Simulation summary

Q: What does optB88-vdW//r2SCAN+rVV10 give for the reaction [C5H7O2]* + HfCp(NMe2)3 → NMe2* + [C5H7O2]Hf(C5H5)(NMe2)2* (HfCp(NMe2)3 = (cyclopentadienyl)tris(dimethylamido)hafnium) at a full inhibitor layer of acetylacetone (enol) (bound by Hacac → C5H7O2* + ½ H2; 2.7 per nm²), less one molecule per cell, on pristine Cu(111) (1.48 nm² supercell) (remark: not checked against measurements; an unconfirmed saddle)?
A: The transition-state energy relative to the separated reactants is -0.42 eV and the ETS − EIS, with the adsorbed state as initial state (IS) is 0.88 eV.

Q: What does HSE06 on r2SCAN geometries give for an In atom (bonded to 6 O at 2.11 to 2.39 Å) in amorphous In-Ga-Zn oxide (In:Ga:Zn = 3:2:1) (defect-free, quenched sample 2) (remark: such values missed their lab check, which had only other elements; a learned potential made the glass)?
A: The ¹¹⁵In nuclear quadrupole coupling constant (C_Q) is -164 MHz.

Task: estimate the HSE06 on r2SCAN geometries result for a Ga atom (bonded to 4 O; 3.66 Å from the defect) at interstitial H (charge +1; as a hydroxyl; nearest metals Ga at 2.5 Å, In at 2.8 Å, In at 2.9 Å, In at 3.0 Å and In at 3.0 Å) in InGaZnO4 (amorphous, low density, 4.75 g/cm³) (remark: such values missed their lab check; a learned potential made the glass; includes a lasting rearrangement of the glass).
Answer: ⁷¹Ga NMR quadrupolar coupling parameter C_Q 22.5 MHz

Task: estimate the r2SCAN result for a lithium-for-hafnium substitution in monoclinic hafnia (charge -1, atom: Li with 5 O at 1.94 to 2.30 Å, part of the defect).
Answer: ground-state Bader charge of Li 0.88 e

Task: estimate the HSE06-D3(BJ)//r2SCAN+rVV10 result for the etch step (*N)3Si(NH2) + HF(g) → (*N)2SiF(NH2) + *NH (HF breaking the Si-N back bond) on NH2/NH-terminated a-Si3N4 (4.3 NH2 nm⁻², 4.3 NH nm⁻²) (Si site, reactant r(Si-N) = 1.72, 1.75, 1.77, 1.77 Å, rupture of the 1.77 Å bond, A_cell = 1.16 nm²) (remark: r2SCAN+rVV10 missed its lab check on barriers; a higher saddle may lie on the way; its edge-sharing tetrahedra may be unusually reactive; one patch of a glass that a learned potential made; one site of one small amorphous model; the saddle covers only a later part of the step; the surface is metastable, as it has a lower form).
Answer: E(TS) − E(adsorbed reactants) 1.99 eV and transition-state energy relative to the separated reactants 1.05 eV

Q: What does r2SCAN give for rock-salt AlN co-doped with 12.5 at.% Zn and 4.17 at.% Mo (cation basis) (0 GPa, Al40Zn6Mo2N48 quasirandom supercell, single configuration) (remark: the same calculation in r2SCAN+rVV10 missed its lab check)?
A: The total energy difference with respect to the wurtzite phase is 348.7 meV per formula unit.

Task: estimate the transition-state theory on optB88-vdW//r2SCAN+rVV10 result for the reaction [C2H2N3]* + Ru(EtCp)2 → EtCp* + [C2H2N3]Ru(EtCp)* (Ru(EtCp)2 = bis(ethylcyclopentadienyl)ruthenium) at a full inhibitor layer of 1,2,4-triazole (bound by triazole → C2H2N3* + ½ H2; 5.6 per nm²), less one molecule per cell, on bare TiN(100) slab (surface cell area 1.78 nm², p = 10 Pa) (remark: not checked against measurements; a lower path may exist; from a constrained structure, not a true saddle; the final products' energy is unknown; with estimated vibrations).
Answer: log10 of the site-normalised net rate (s⁻¹) at 150 °C, parallel reactions not considered -55.5, log10 of the site-normalised net rate (s⁻¹) at 250 °C, parallel reactions not considered -45.1 and log10 of the site-normalised net rate (s⁻¹) at 350 °C, parallel reactions not considered -38.0

Task: estimate the rev-vdW-DF2 result for an R-type WSe2 homobilayer with AbA BcB stacking (anion sites in capitals, lowest plane first, at a biaxial strain of +4%) (remark: not checked against measurements).
Answer: electrostatic potential jump from the vacuum below to the vacuum above -68.3 mV, rigid-layer shear mode frequency 15.7 1/cm, rigid-layer LBM frequency 26.2 1/cm, VB1–VB2 splitting at K 78 meV and avg. ESP at upper-layer atoms minus avg. ESP at lower-layer atoms -67.6 mV

Task: estimate the r2SCAN+rVV10//rev-vdW-DF2 result for the reaction Cu(OAc)(cr) = Cu(OAc)(g) (structural motif: chains, space group: P21/m, formula units per primitive cell: 4) (remark: the same calculation in rev-vdW-DF2 missed its lab check on differences between like compounds; a free molecule has an imaginary mode).
Answer: electronic sublimation energy (no vibrational corrections) 301.7 kJ mol⁻¹ and ΔH_subl at T = 298 K 294.2 kJ mol⁻¹

Task: estimate the r2SCAN ΔSCF on r2SCAN+rVV10 geometries result for an N atom (bonded to 3 Ru of the surface) of adsorbed atomic N on bare Ru(0001) surface (areal coverage of 0.99 per square nanometer) (remark: not checked against measurements).
Answer: ΔEB(N 1s) relative to N bound to 3 H in NH3(g), with the adsorbate-free work function φ added to the Fermi-referenced EB -3.48 eV, initial-state component of the N 1s XPS chemical shift with respect to N coordinated by 3 H in gaseous NH3, after addition of the adsorbate-free substrate's work function 2.37 eV and relaxation contribution to the N 1s chemical shift relative to N bonded to 3 H in the free NH3 molecule, after addition of the adsorbate-free substrate's work function -5.85 eV

Q: What does r2SCAN on r2SCAN+rVV10 geometries give for a surface Ir atom (bonded to 9 Ir, and to N of the adsorbate; 0.1 Å above the adsorbate-free surface's top heavy atom; one of 2 alike) beside the adsorbed product of the step NH3 → NH2* + H* (NH3 dissociates at a bond to H) on bare Ir(111) surface (areal coverage of 0.98 per square nanometer) (remark: the product may have lower forms)?
A: The ground-state Bader charge of Ir is 0.14 e and the final-state partial charge on Ir from Bader analysis, including the charge of the core hole is -0.02 e.

Task: estimate the ωB97X-D3(BJ) result for gaseous Ir(dmae) (name: (2-dimethylaminoethoxo)iridium).
Answer: charge on the Ir atom from Hirshfeld population analysis (HPA) -0.05 e and Hirshfeld charge on the 2-dimethylaminoethoxo ligand 0.05 e

Task: estimate the ωB97X-D3(BJ) result for gaseous GaCl2(NC4H8)⁺ (doublet, cation of: dichloro(pyrrolidino)gallium).
Answer: distance from the gallium centre to a ligand chlorine atom 2.075 Å, Ga-N internuclear distance 1.946 Å, Cl–Ga–Cl interatomic angle 135 deg and angle subtended at Ga by Cl and N 112 deg

Task: estimate the ωB97M-V/SMD//B3LYP-D4 result for the third transition state in the aqueous cleavage of the Si-O bond of Si(OH)2-O in the ring Si(OH)2O(Si(OH)2O)3 (a cluster model of SiO2) by HF2⁻ (3 further explicit waters, etchant at 1 mol/L, associative path; at this point: H transfer).
Answer: Si-O Wiberg bond order (bond to the leaving group) 0.41, intrinsic atomic orbital (IAO) charge on the Si center 1.92 e and IAO-derived partial atomic charge on the O being displaced -0.91 e

Task: estimate the r2SCAN+rVV10 result for the reaction O-H* + SiMe3(NEt2) → O-SiMe3* + HNEt2 (SiMe3(NEt2) = (diethylamino)trimethylsilane) on OH-terminated amorphous SiO2 (4.1 OH nm⁻²) (1.45 nm² supercell) (remark: not checked against measurements; one patch of a glass that a learned potential made; the reference surface relaxed to a lower form; the slab has a lower form).
Answer: ΔE, separated reactants → adsorbed products -1.57 eV, reaction energy including product desorption, relative to the separated reactants -1.03 eV and E_des of the gaseous product 0.55 eV

Task: estimate the RPBE on rescaled r2SCAN geometries result for a substrate-free layer, 0.61 nm thick, parallel to the (001) plane of titanium aluminide (TiAl) (#123) (indices of the four-atom cell, 3 atomic layers, both faces Al-terminated, 300 K, current along [100]) (remark: not checked against measurements).
Answer: ballistic conductance per unit width for a Fermi level shift of -0.2 eV 4.66 G₀/nm, ballistic conductance per unit width for a Fermi level shift of -0.1 eV 3.62 G₀/nm, ballistic conductance per unit width for a Fermi level shift of +0.1 eV 2.83 G₀/nm and ballistic conductance per unit width for a Fermi level shift of +0.2 eV 3.90 G₀/nm

Task: estimate the RPBE//rev-vdW-DF2 result for AlCl2I on the Al/Ir-terminated (110) surface of IrAl (remark: the same calculation in rev-vdW-DF2 missed its lab check).
Answer: adsorbate binding energy (negative = attractive) -1.57 eV and formation energy w.r.t. Al(s) + HCl(g) + HI(g) + H2(g) -4.38 eV

Task: estimate the DLPNO-CCSD(T)/CBS//B3LYP-D4 plus ωB97M-V/SMD solvation result for the aqueous cleavage of the Si-C bond of Si(OH)3-CH=CH2 (a cluster model of a low-k film, as made or after a plasma) by HF2⁻ (associative pathway, 3 additional explicit waters, etchant concentration 1 mol/L) (remark: this method missed its lab check).
Answer: G_rel of the reactant complex (RC) at 25 °C, with the infinitely separated reactants set to zero 12.1 kJ mol⁻¹, ΔG of TS1 for Si-F bond formation at 25 °C with respect to the separate reactants 62.2 kJ mol⁻¹, relative Gibbs energy of the intermediate adduct (25 °C, separated reactants taken as zero) 33.9 kJ mol⁻¹, ΔG_TS2 relative to the free reactants (Si-C breaking with H transfer, T = 25 °C) 123.5 kJ mol⁻¹ and free energy of the product complex with respect to the isolated reactants at 25 °C -92.6 kJ mol⁻¹

Task: estimate the PBEsol result for wurtzite AlN alloyed with Zn and Ti at 25% and 25% of the cation sites, respectively (0 GPa, Al24Zn12Ti12N48 quasirandom supercell, single configuration) (remark: the same calculation in r2SCAN+rVV10 missed its lab check).
Answer: kt² 8.1 %

Task: estimate the r2SCAN ΔSCF result for an O atom (neighbours Zn at 1.90 Å (which has 3 O), Zn at 1.92 Å (4 O), Zn at 2.01 Å (4 O), Zn at 2.04 Å (4 O); 2.4 Å from the defect) at an O vacancy (charge +2; the missing O was bonded to 4 Zn; nearest metals Zn at 1.9 Å, Zn at 2.3 Å, Zn at 2.3 Å, Zn at 2.6 Å and Zn at 3.1 Å) in indium zinc oxide (amorphous, 1 In per 5 Zn) (remark: not checked against measurements; a learned potential made the glass; without the cell's charged background, about 0.2 eV higher per unit of positive charge).
Answer: O 1s core-level binding energy shift relative to the O average in the defect-free film -0.03 eV

Task: estimate the optB88-vdW//rev-vdW-DF2 result for RhCl on the (211) surface of rhodium precovered with 7.5 oxygen atoms per nm² (surface cell area 1.07 nm²) (remark: the same calculation in rev-vdW-DF2 missed its lab check on clean surfaces; the layer rearranges into a higher form than its reference, and a lower one may exist).
Answer: energy of formation from Rh(s), HCl(g) and H2(g) -0.60 eV and shift in adsorption energy vs. the clean surface (positive if weaker) 0.59 eV

Q: What does rev-vdW-DF2 give for atomic oxygen adsorbed on molybdenum (110) with oxygen preadsorbed at 6.8 atoms/nm² (surface cell area 1.75 nm²)?
A: The minimum bond length from adsorbed-species oxygen to surface molybdenum is 2.02 Å.

Q: What does PBEsol + Boltzmann transport with a constant mean free path give for YPtP (#187) (DFT-r2SCAN optimised crystal structure) (remark: the same calculation in r2SCAN missed its lab check; a component's sign depends on the scattering that is assumed)?
A: The ordinary low-field Hall coefficient RH for B ∥ a at 295 K (negative for electrons) is -0.601 ×10⁻¹⁰ m³/C, the ordinary Hall resistivity per unit field ρH/B at 295 K for weak B along c (negative for electron-like conduction) is 10.3 ×10⁻¹⁰ m³/C and the ordinary RH at 295 K (low-field limit, directional average, negative if electron-like) is 3.04 ×10⁻¹⁰ m³/C.

Task: estimate the PBE0-D3(BJ)//ωB97X-D3(BJ) result for dissociative ionization of gaseous AlFI2 into AlI2 + F⁺ + 2 e⁻ by electron impact (remark: not checked against measurements).
Answer: thermochemical reaction threshold ΔE(0 K) 23.60 eV